First-principles data

We ran binary-encounter-Bethe (BEB) theory on G0W0 levels//ωB97X-D3(BJ) on gaseous BaCl2 (name: barium dichloride) (remark: not checked against measurements; too low, as an outer core shell is left out) and found that its σ_ion (total, electron impact, 12 eV) is 1.43 Å², its σ_ion (total, electron impact, 15 eV) is 4.00 Å², its σ_ion (total, electron impact, 20 eV) is 7.11 Å², its σ_ion (total, electron impact, 30 eV) is 10.5 Å², its σ_ion (total, electron impact, 50 eV) is 12.5 Å² and its σ_ion (total, electron impact, 70 eV) is 12.3 Å².
When gaseous C2H2 (name: acetylene) is calculated with binary-encounter-Bethe (BEB) theory on G0W0 levels//ωB97X-D3(BJ) (remark: not checked against measurements), the σ_ion (total, electron impact, 12 eV) is 0.113 Å², the σ_ion (total, electron impact, 15 eV) is 0.718 Å², the σ_ion (total, electron impact, 20 eV) is 1.64 Å², the σ_ion (total, electron impact, 30 eV) is 3.13 Å², the σ_ion (total, electron impact, 50 eV) is 4.34 Å² and the σ_ion (total, electron impact, 70 eV) is 4.57 Å².
We ran binary-encounter-Bethe (BEB) theory on Hartree-Fock orbitals with an ωB97M-V threshold on gaseous CoF(OH) (name: fluoro(hydroxo)cobalt) (remark: not checked against measurements; its ionization threshold is unsure) and found that its σ_ion (total, electron impact, 12 eV) is 0.0301 Å², its σ_ion (total, electron impact, 15 eV) is 0.279 Å² and its σ_ion (total, electron impact, 20 eV) is 1.17 Å².
We ran binary-encounter-Bethe (BEB) theory on G0W0 levels//ωB97X-D3(BJ) on gaseous IrF3(NH2) (name: amidotrifluoroiridium) (remark: not checked against measurements) and found that its σ_ion (total, electron impact, 12 eV) is 0.126 Å², its σ_ion (total, electron impact, 15 eV) is 0.801 Å², its σ_ion (total, electron impact, 20 eV) is 2.86 Å², its σ_ion (total, electron impact, 30 eV) is 6.42 Å², its σ_ion (total, electron impact, 50 eV) is 9.92 Å² and its σ_ion (total, electron impact, 70 eV) is 11.2 Å².
When gaseous Zn(OH)2 (name: dihydroxozinc) is calculated with binary-encounter-Bethe (BEB) theory on G0W0 levels//ωB97X-D3(BJ) (remark: not checked against measurements), the σ_ion (total, electron impact, 12 eV) is 0.0741 Å², the σ_ion (total, electron impact, 15 eV) is 0.728 Å², the σ_ion (total, electron impact, 20 eV) is 1.97 Å², the σ_ion (total, electron impact, 30 eV) is 3.93 Å², the σ_ion (total, electron impact, 50 eV) is 5.97 Å² and the σ_ion (total, electron impact, 70 eV) is 6.74 Å².
When gaseous CoOBr (name: bromooxocobalt) is calculated with binary-encounter-Bethe (BEB) theory on G0W0 levels//ωB97X-D3(BJ) (remark: not checked against measurements), the σ_ion (total, electron impact, 12 eV) is 0.284 Å², the σ_ion (total, electron impact, 15 eV) is 1.49 Å², the σ_ion (total, electron impact, 20 eV) is 3.44 Å², the σ_ion (total, electron impact, 30 eV) is 6.00 Å², the σ_ion (total, electron impact, 50 eV) is 8.19 Å² and the σ_ion (total, electron impact, 70 eV) is 8.76 Å².
We ran binary-encounter-Bethe (BEB) theory on G0W0 levels//ωB97X-D3(BJ) on gaseous CH2Cl2 (name: dichloromethane) (remark: not checked against measurements) and found that its σ_ion (total, electron impact, 12 eV) is 0.0766 Å², its σ_ion (total, electron impact, 15 eV) is 1.21 Å², its σ_ion (total, electron impact, 20 eV) is 3.40 Å², its σ_ion (total, electron impact, 30 eV) is 6.53 Å², its σ_ion (total, electron impact, 50 eV) is 9.06 Å² and its σ_ion (total, electron impact, 70 eV) is 9.50 Å².
We ran binary-encounter-Bethe (BEB) theory on G0W0 levels//ωB97X-D3(BJ) on gaseous ReO2F (name: fluorodioxorhenium) (remark: not checked against measurements) and found that its σ_ion (total, electron impact, 12 eV) is 0.227 Å², its σ_ion (total, electron impact, 15 eV) is 0.742 Å², its σ_ion (total, electron impact, 20 eV) is 2.38 Å², its σ_ion (total, electron impact, 30 eV) is 5.00 Å², its σ_ion (total, electron impact, 50 eV) is 7.50 Å² and its σ_ion (total, electron impact, 70 eV) is 8.38 Å².
When gaseous TiO(OH)2 (name: dihydroxooxotitanium) is calculated with binary-encounter-Bethe (BEB) theory on G0W0 levels//ωB97X-D3(BJ) (remark: not checked against measurements), the σ_ion (total, electron impact, 12 eV) is 0.0245 Å², the σ_ion (total, electron impact, 15 eV) is 1.06 Å², the σ_ion (total, electron impact, 20 eV) is 2.96 Å², the σ_ion (total, electron impact, 30 eV) is 5.66 Å², the σ_ion (total, electron impact, 50 eV) is 8.23 Å² and the σ_ion (total, electron impact, 70 eV) is 9.14 Å².
We ran binary-encounter-Bethe (BEB) theory on G0W0 levels//ωB97X-D3(BJ) on gaseous HfCl4(NMe3) (name: tetrachloro(trimethylamine)hafnium) (remark: not checked against measurements) and found that its σ_ion (total, electron impact, 12 eV) is 0.371 Å², its σ_ion (total, electron impact, 15 eV) is 3.83 Å², its σ_ion (total, electron impact, 20 eV) is 10.7 Å², its σ_ion (total, electron impact, 30 eV) is 20.1 Å², its σ_ion (total, electron impact, 50 eV) is 27.5 Å² and its σ_ion (total, electron impact, 70 eV) is 28.9 Å².
When gaseous SbCl2Br (name: bromodichloroantimony) is calculated with binary-encounter-Bethe (BEB) theory on G0W0 levels//ωB97X-D3(BJ) (remark: not checked against measurements), the σ_ion (total, electron impact, 12 eV) is 0.492 Å², the σ_ion (total, electron impact, 15 eV) is 2.92 Å², the σ_ion (total, electron impact, 20 eV) is 6.93 Å², the σ_ion (total, electron impact, 30 eV) is 11.9 Å², the σ_ion (total, electron impact, 50 eV) is 15.2 Å² and the σ_ion (total, electron impact, 70 eV) is 15.4 Å².
We ran binary-encounter-Bethe (BEB) theory on Hartree-Fock orbitals with an ωB97M-V threshold on gaseous NbCl5(OMe2) (name: pentachloro(dimethyl ether)niobium) (remark: not checked against measurements) and found that its σ_ion (total, electron impact, 12 eV) is 0.187 Å², its σ_ion (total, electron impact, 15 eV) is 2.32 Å², its σ_ion (total, electron impact, 20 eV) is 8.18 Å², its σ_ion (total, electron impact, 30 eV) is 16.6 Å², its σ_ion (total, electron impact, 50 eV) is 23.7 Å² and its σ_ion (total, electron impact, 70 eV) is 25.3 Å².
We ran binary-encounter-Bethe (BEB) theory on Hartree-Fock orbitals with an ωB97M-V threshold on gaseous BN (name: boron mononitride) (remark: not checked against measurements) and found that its σ_ion (total, electron impact, 12 eV) is 0.0349 Å².
We ran binary-encounter-Bethe (BEB) theory on G0W0 levels//ωB97X-D3(BJ) on gaseous SiCl3(hfac) (name: trichloro(hexafluoroacetylacetonato)silane) (remark: not checked against measurements) and found that its σ_ion (total, electron impact, 12 eV) is 0.106 Å², its σ_ion (total, electron impact, 15 eV) is 1.70 Å², its σ_ion (total, electron impact, 20 eV) is 6.59 Å², its σ_ion (total, electron impact, 30 eV) is 15.7 Å², its σ_ion (total, electron impact, 50 eV) is 25.0 Å² and its σ_ion (total, electron impact, 70 eV) is 28.2 Å².
We ran binary-encounter-Bethe (BEB) theory on G0W0 levels//ωB97X-D3(BJ) on gaseous TaCl5(py) (name: pentachloro(pyridine)tantalum) (remark: not checked against measurements) and found that its σ_ion (total, electron impact, 12 eV) is 0.997 Å², its σ_ion (total, electron impact, 15 eV) is 5.47 Å², its σ_ion (total, electron impact, 20 eV) is 13.7 Å², its σ_ion (total, electron impact, 30 eV) is 24.9 Å², its σ_ion (total, electron impact, 50 eV) is 33.5 Å² and its σ_ion (total, electron impact, 70 eV) is 35.0 Å².
When gaseous Hf(SH)4 (name: tetrakis(sulfanyl)hafnium) is calculated with binary-encounter-Bethe (BEB) theory on G0W0 levels//ωB97X-D3(BJ) (remark: not checked against measurements), the σ_ion (total, electron impact, 12 eV) is 1.45 Å², the σ_ion (total, electron impact, 15 eV) is 4.94 Å², the σ_ion (total, electron impact, 20 eV) is 10.4 Å², the σ_ion (total, electron impact, 30 eV) is 17.0 Å², the σ_ion (total, electron impact, 50 eV) is 21.2 Å² and the σ_ion (total, electron impact, 70 eV) is 21.3 Å².